Computed values

- bare TiN(100), reaction [C3H4F3S]* + Ru(EtCp)2 → EtCp* + [C3H4F3S]Ru(EtCp) (Ru(EtCp)2 = bis(ethylcyclopentadienyl)ruthenium) at a full inhibitor layer of CF3C2H4SH (bound by CF3C2H4SH → C3H4SF3* + ½ H2; 5.6 per nm²), less one molecule per cell,, 1.78 nm² cell, gas at 10 Pa: transition-state theory on rev-vdW-DF2//r2SCAN+rVV10 (remark: not checked against measurements; from a constrained structure, not a true saddle; with estimated vibrations) Arrhenius activation energy Ea with the adsorbed state as initial state, T = 250 °C 6.43 eV, common logarithm of the forward reaction rate coefficient (per second, from the adsorbed state) at 250 °C -48.5, log10 of the reaction probability per surface collision at 250 °C -61.9
- a-SiO₂ slab with 4.1 surface OH per nm², reaction O-H* + GaMe3 → O-GaMe2* + CH4 (GaMe3 = trimethylgallium) at a full inhibitor layer of (dimethylamino)trimethylsilane (bound by SiMe3(NMe2) + H* → SiC3H9* + C2H7N; 2.8 per nm²), in-plane cell area 1.45 nm², pressure of the gas 10 Pa: transition-state theory on r2SCAN+rVV10 (remark: not checked against measurements; one patch of a glass that a learned potential made; the slab has a lower form; with estimated vibrations) Arrhenius activation energy Ea with the adsorbed state as initial state, T = 250 °C 1.40 eV, log10(A / s⁻¹) for the reaction from the adsorbed state at 250 °C 9.0, common logarithm of the forward reaction rate coefficient (per second, from the adsorbed state) at 250 °C -4.5, log kb (base 10, backward reaction, s⁻¹) at 250 °C -6.5, log10 of the reaction probability per surface collision at 250 °C -16.7
- amorphous HfO2 with 6.7 OH per nm², reaction O-H* + Si3H8 → O-SiH(SiH3)2* + H2, 1.19 nm² cell, gas at 10 Pa: transition-state theory on optB88-vdW//r2SCAN+rVV10 (remark: r2SCAN+rVV10 missed its lab check on sticking probabilities; one patch of a glass that a learned potential made) Arrhenius activation energy Ea with the adsorbed state as initial state, T = 250 °C 0.99 eV, common logarithm of the forward reaction rate coefficient (per second, from the adsorbed state) at 250 °C 1.5, log kb (base 10, backward reaction, s⁻¹) at 250 °C -5.7, log10 of the reaction probability per surface collision at 250 °C -8.1
- bare Ru(0001) surface, reaction Hf(MeCp)2Me2 → C14H19Hf* + H* (by C-H scission; Hf(MeCp)2Me2 = dimethylbis(methylcyclopentadienyl)hafnium) at a full inhibitor layer of (dimethylamino)trimethylsilane (bound by SiMe3(NMe2) → SiC5H14N* + ½ H2; 1.9 per nm²), in-plane cell area 1.57 nm², pressure of the gas 10 Pa: transition-state theory on rev-vdW-DF2//r2SCAN+rVV10 (remark: not checked against measurements; the inhibitors move aside, over an unknown barrier; with estimated vibrations) Arrhenius activation energy Ea with the adsorbed state as initial state, T = 250 °C 1.20 eV, common logarithm of the forward reaction rate coefficient (per second, from the adsorbed state) at 250 °C -0.3, log kb (base 10, backward reaction, s⁻¹) at 250 °C 6.8, log10 of the reaction probability per surface collision at 250 °C -13.5
- bare Cu(111), reaction [C7H8N]* + HfCl4 → Cl* + [C7H8N]HfCl3 at a full inhibitor layer of p-toluidine (bound by toluidine → C7H8N* + ½ H2; 4.0 per nm²), 1.48 nm² cell, gas at 10 Pa: transition-state theory on optB88-vdW//r2SCAN+rVV10 (remark: not checked against measurements; from a constrained structure, not a true saddle; the top may be a constrained point on the way into the layer; with estimated vibrations) Arrhenius activation energy Ea with the adsorbed state as initial state, T = 250 °C 0.54 eV, common logarithm of the forward reaction rate coefficient (per second, from the adsorbed state) at 250 °C 6.9, log10 of the reaction probability per surface collision at 250 °C -6.2
- bare W(110) surface, reaction Si2Cl6 → Si(SiCl3)Cl2* + Cl* at a full inhibitor layer of butanethiol (bound by BuSH → C4H9S* + ½ H2; 6.1 per nm²), in-plane cell area 1.48 nm², pressure of the gas 10 Pa: transition-state theory on r2SCAN+rVV10 (remark: not checked against measurements; from a constrained structure, not a true saddle; the inhibitors move aside, over an unknown barrier; with estimated vibrations) Arrhenius activation energy Ea with the adsorbed state as initial state, T = 400 °C 2.93 eV, log10(A / s⁻¹) for the reaction from the adsorbed state at 400 °C 12.4, common logarithm of the forward reaction rate coefficient (per second, from the adsorbed state) at 400 °C -9.5, log10 of the reaction probability per surface collision at 400 °C -25.0
- 0.50 ML O/Mo(110) in the (2×1) phase (3-fold hollow sites), reaction [C6H6N]* + MoO2Cl2 → Cl* + [C6H6N]MoO2Cl at a full inhibitor layer of aniline (bound by aniline → C6H6N* + ½ H2; 3.9 per nm²), less one molecule per cell,, in-plane cell area 1.82 nm², pressure of the gas 10 Pa: transition-state theory on optB88-vdW//r2SCAN+rVV10 (remark: not checked against measurements; a lower path may exist; from a constrained structure, not a true saddle; the top may be a constrained point on the way into the layer; with estimated vibrations) Arrhenius activation energy Ea with the adsorbed state as initial state, T = 400 °C 1.53 eV, common logarithm of the forward reaction rate coefficient (per second, from the adsorbed state) at 400 °C 2.1, log10 of the reaction probability per surface collision at 400 °C -3.2
- amorphous Al2O3 with 7.2 OH per nm², reaction O-H* + InCp → O-In* + CpH (InCp = (cyclopentadienyl)indium) at a full inhibitor layer of (dimethylamino)trimethylsilane (bound by SiMe3(NMe2) + H* → SiC3H9* + C2H7N; 2.7 per nm²), less one molecule per cell,, 1.11 nm² cell, gas at 10 Pa: transition-state theory on r2SCAN+rVV10 (remark: not checked against measurements; one patch of a glass that a learned potential made; the slab has a lower form; with estimated vibrations) Arrhenius activation energy Ea with the adsorbed state as initial state, T = 250 °C 0.72 eV, log10(A / s⁻¹) for the reaction from the adsorbed state at 250 °C 12.4, common logarithm of the forward reaction rate coefficient (per second, from the adsorbed state) at 250 °C 5.5, log kb (base 10, backward reaction, s⁻¹) at 250 °C 2.7, Ea,des of the gaseous product at 250 °C (Arrhenius) 0.49 eV, log10 of the pre-exponential factor for product desorption in s⁻¹ at 250 °C 16.3
- Si(100)-(2×1), with one OH and one H on each dimer, and every OH on the same side of the row, reaction O-H* + Ru(dmbd)(CO)3 → O-Ru(CO)3(dmbd·H)* (Ru(dmbd)(CO)3 = tricarbonyl(2,3-dimethylbutadiene)ruthenium), 1.18 nm² cell, gas at 10 Pa: transition-state theory on r2SCAN+rVV10 (remark: this method missed its lab check on sticking probabilities; the saddle may be that of another motion) Arrhenius activation energy Ea with the adsorbed state as initial state, T = 250 °C 1.34 eV, log10(A / s⁻¹) for the reaction from the adsorbed state at 250 °C 12.5, common logarithm of the forward reaction rate coefficient (per second, from the adsorbed state) at 250 °C -0.4, log kb (base 10, backward reaction, s⁻¹) at 250 °C 3.0, log10(r_fwd / s⁻¹) per site at 250 °C, reverse reaction neglected -8.7